DFT results

diamond cubic Si [Fd-3m], As on Si's site next to interstitial Cl, net spin 1 μB at charge +1 and 0 μB at charge 0, in a metastable form at charge 0 | hybrid DFT (HSE06) (remark: one charge is never the lowest (negative U); one vibration describes it poorly; such values missed their lab check) | Huang–Rhys factor for lattice relaxation after the charge-state change 0 → +1, evaluated in charge state +1 17 | effective phonon energy ħΩ in charge state +1, along the +1/0 configuration coordinate 17 meV | Huang–Rhys factor for lattice relaxation after the charge-state change +1 → 0, evaluated in charge state 0 14 | effective phonon energy ħΩ in charge state 0, along the +1/0 configuration coordinate 16 meV | free-to-bound emission linewidth at 0 K (electron capture in charge state +1) 0.03 eV | photoluminescence linewidth at 0 K for recombination of a valence-band hole with the defect in charge state 0 0.06 eV
ZrHfO4 [Pc], nitrogen at an interstitial site, N↑ − N↓ equivalent to 0 μB at q = +3 and 1 μB at q = +2, higher-lying local minimum at q = +3 | DFT (r2SCAN) (remark: a lower electronic state was found; such barriers missed their lab check, and real ones can be far lower) | Marcus activation energy for electron capture by the defect in charge state +3 1.68 eV